DFT results

r2SCAN+rVV10 shifted to the HSE06 gap run on CsRb2VSe4 (space group I-42m, no. 121) finished: refractive index at 589 nm (across c) = 2.55, refractive index at 589 nm (along c) = 2.71
r2SCAN shifted to the HSE06 gap run on Tl2Ag2HgF6 (space group C2/m, no. 12) finished: refractive index at 589 nm (along b) = 1.95, refractive index at 589 nm (at 50° from c) = 1.99, refractive index at 589 nm (at 23° from a) = 2.19
r2SCAN+rVV10 shifted to the HSE06 gap run on Rb3CuCl5 (space group Ibam, no. 72) finished: refractive index at 589 nm (along a) = 1.72, refractive index at 589 nm (along b) = 1.72, refractive index at 589 nm (along c) = 1.78
r2SCAN+rVV10 shifted to the HSE06 gap run on K2AgNbS4 (space group Fddd, no. 70) finished: refractive index at 589 nm (along a) = 2.42, refractive index at 589 nm (along b) = 2.34, refractive index at 589 nm (along c) = 2.28
r2SCAN shifted to the HSE06 gap run on Ac2CuGaO6 (space group P4/mmm, no. 123) finished: refractive index at 589 nm (across c) = 4.20, refractive index at 589 nm (along c) = 2.69
r2SCAN+rVV10 shifted to the HSE06 gap run on Cs3Ag3Bi2 (space group R-3m, no. 166) finished: refractive index at 589 nm (across c) = 3.84, refractive index at 589 nm (along c) = 4.50
r2SCAN shifted to the HSE06 gap run on La2AgP2O (space group C2/m, no. 12) finished: refractive index at 589 nm (at 23° from c) = 3.71, refractive index at 589 nm (at 18° from a) = 3.93, refractive index at 589 nm (along b) = 3.93
r2SCAN shifted to the HSE06 gap run on AgInF6 (space group R-3, no. 148) finished: refractive index at 589 nm (across c) = 1.87, refractive index at 589 nm (along c) = 1.99
r2SCAN shifted to the HSE06 gap run on LiOsO2F2 (space group P2_1/c, no. 14) finished: refractive index at 589 nm (nearly perpendicular to the bc plane) = 2.81, refractive index at 589 nm (along b) = 4.15, refractive index at 589 nm (at 5° from c) = 5.68
r2SCAN+rVV10 shifted to the HSE06 gap run on Zr3SBr7 (space group P3m1) finished: refractive index at 589 nm (across c) = 2.57, refractive index at 589 nm (along c) = 2.30
r2SCAN+rVV10 shifted to the HSE06 gap run on NaLiOsBr6 (space group P-31c, no. 163) finished: refractive index at 589 nm (across c) = 1.98, refractive index at 589 nm (along c) = 2.15
r2SCAN+U shifted to the HSE06 gap run on SrSnVO5 (space group C2/c) finished: refractive index at 589 nm (at 34° from a) = 1.92, refractive index at 589 nm (at 56° from c) = 1.96, refractive index at 589 nm (along b) = 2.03